We ran r2SCAN+D3(BJ)-ATM on a S_O center (next to 1 Nb and 2 V) in tetragonal NbO4V [I-4m2, tetragonal] (1 out of 20) and found that its spin polarisation near the Fermi level is 86.71 %, its net spin moment of the cell is 9.758 μB and its largest spin moment on one atom is 1.576 μB.
When hexagonal InMg2N [P6_3/mmc, hexagonal] is calculated with r2SCAN, the density of states within about 0.2 eV of the Fermi level is 0.249 states/eV per atom.
When a P_S center (site 1 of 3) in wurtzite-stannite copper cadmium tin sulphide (1 out of 16) is calculated with r2SCAN, the lattice constant a is 7.815 Å, the lattice constant b is 6.738 Å, the lattice constant c is 6.446 Å, the mean distance from the doped site to its 4 nearest neighbours is 2.359 Å and the change in volume per atom is 0.056 %.
When a (10-10)-oriented hexagonal Ge3La2Mg6 surface [P-62m, hexagonal] (slab thickness = 21.3 Å) is calculated with LDA+SOC, the work function is 3.89 eV.
We ran r2SCAN on hexagonal HfInIr [P-62m, hexagonal] and found that its density of states within about 0.4 eV of the Fermi level is 0.370 states/eV per atom.
We ran HSE12 on a Cu_i[0] center in trigonal AgF6RhTl [P312, trigonal] (27-atom supercell) and found that its net spin moment of the cell is 2 μB and its largest spin moment on one atom is 0.849 μB.
When a Ga_Sb[0] center (site 3 of 6) in orthorhombic Ga5In3P2Sb6 [Pmm2, orthorhombic] (32-atom simulation cell, with respect to the elemental phases) is calculated with r2SCAN, the formation energy is 1.12 eV.
When a Ni_Ga center (6-fold site) in β-gallium sesquioxide [C2/m, monoclinic] (dopant: Ni, 12.5%) is calculated with HISS (remark: doubtful), the calculated widest gap near the Fermi level is 3.151 eV. When undoped Ga2O3 (C2/m) is measured, the band gap is 4.8 eV (approximate).